Calculations on cubic Zn<sub>2</sub>Ta [Fd-3m] with PBE (remark: without LO-TO splitting) yield a maximum zone-center phonon frequency (no LO-TO splitting) of 330 cm-1.